First-principles data

atomic Br adsorbate on dimer-reconstructed Si(100)-(2×1) carrying one H per dimer atom, coverage 0.85 per nm² by rev-vdW-DF2//r²SCAN+rVV10 (remark: not checked against measurements; a bond of the surface opens) => E_ad (negative values indicate attraction to the surface) -1.45 eV, energy of adsorption from half an isolated Br2 molecule -0.21 eV
a free-standing (100) film of 2 cation layers cut from cubic (fluorite, Fm-3m) CeO2, bare by r²SCAN on r²SCAN+rVV10 geometries (remark: not checked against measurements; it may have no barrier to the lower form; only metastable) => surface formation energy (mean of both faces) 1.76 J/m^2, energy relative to the bulk cubic (fluorite, Fm-3m) phase 1616.1 meV per cation, magnitude of the vacuum-level step across the film 0.04 eV